- Mn2Rh3Sb (P-3m1): HSEsol net magnetization 1.7 μ_B/atom
- Pb3Sn2S4Se (I4mm), (100) surface, 6.2 Å film: HSE06 mean nearest-neighbour distance 2.616 Å, film thickness (nucleus to nucleus) 4.071 Å, shortest interatomic distance 2.391 Å